| crystal | space group | system | method | volume [Å³/atom] |
|---|---|---|---|---|
| Sc2In3AlN6 | Pm | +2% uniaxial strain along [100] | PBEsol | 12 |